Calculated properties

SCAN run on NaLiCl₂ [P4/mmm] (remark: doubtful: the cell and its end members may not have kept one structure) finished: energy of mixing from NaCl and LiCl in the Fm-3m structure = 32.78 meV/atom